| Crystal | Case | Method | Squared amplitude of the normalized mass-weighted eigenvector on a Fe atom close to the defect |
|---|---|---|---|
| GaN | Fe substituting for Ga adjacent to interstitial Be, charge +2, Cs symmetry, local vibrational mode: the 4th highest of 5, in a phonon gap | r2SCAN | 0.03 |